tetragonal Nb<sub>4</sub>VGa<sub>3</sub> [I4/mcm] | DFT (r2SCAN) | mean Bader atomic volume of niobium 16.4 Å³ | mean Bader atomic volume of vanadium 12.4 Å³ | mean Bader atomic volume of gallium 17.3 Å³
orthorhombic VMoB<sub>3</sub> [Cmcm] | DFT (r2SCAN) | plasma frequency 5.09 eV | square root of the mean-square Fermi velocity 5.15 ×10⁵ m/s | electrical resistivity times electron MFP 10.3 ×10⁻¹⁶ Ω m² | lowest plasma frequency ω<sub>p</sub> 3.61 eV | maximum Drude plasma frequency 6.10 eV | ρ × λ (best axis) 7.46 ×10⁻¹⁶ Ω m²
tetragonal CaLaSi<sub>4</sub> [I-4m2] | DFT (r2SCAN) | theoretical band gap 0.0 eV
Y3Al4 [Immm] | DFT (r2SCAN) | mean Bader atomic volume of yttrium 18.5 Å³ | mean Bader atomic volume of aluminum 26.4 Å³